indium monoselenide [P6_3mc] by r²SCAN+rVV10 → heat of formation -0.65 eV per atom [measured: InSe (phase not stated): formation enthalpy = -118 kJ/mol (powder, 298.15 K, uncertainty 13 kJ/mol, auxiliary data not documented, oxygen combustion calorimetry)]
K2CdSnO4 [C2] by r²SCAN+rVV10 → ρ 4.52 g/cm³, E_compound − E_competing phases 68 meV/atom, crystal binding energy relative to isolated atoms 3.90 eV per atom
Heusler Ni2CuSn, temperature: 300 by PET-MAD, anharmonic (SCPH), on a structure that the potential relaxed and DFT didn't → MLIP-based SCPH lowest static phonon frequency of the superlattice at room temperature 25 cm-1, static frequency of the softest cell-doubling mode at room temperature (SCPH, machine-learned potential) 43 cm-1, degree of anharmonicity at room temperature with zero-point vibrations included (SCPH, ML potential) 0.27, SCPH phonon free energy at room temperature using a machine learning interatomic potential -29.7 meV/atom, temperature above which the structure is dynamically stable by SCPH with a machine-learning interatomic potential 0.0 K, σ^A (300 K, SCPH, MLIP, no zero-point motion) 0.27
ordered Mg0.8Zn0.2Se [P2_1], (001) face by r²SCAN → γ_surf 0.47 J/m^2
BaIn4Te7 [Pmn2_1] by HSE → calculated bandgap energy 1.57 eV
rhombohedral bismuth telluride [R-3m] by r²SCAN → r2SCAN λ_ep at a hole doping of 0.05 h⁺/atom 0.265, ω_log (r2SCAN, 0.05 holes/atom) 6.1 meV, r2SCAN superconducting transition temperature from anisotropic theory with 0.05 holes per atom 0.0 K, SC transition temperature (r2SCAN, hole-doped, 0.05 h⁺/atom) 0.0 K
Nb2Se [P4/nmm] by r²SCAN+rVV10 → energy width of the hyperbolic regime 0.00 eV, CIELAB chroma 5, lightness index L* 76, color coordinate a* 1, CIELAB b* 5, plasma energy (minimum over polarisation directions) 2.05 eV
Nb5W4 [I4/mmm] by r²SCAN → magnetic moment per atom 0.00 μB/atom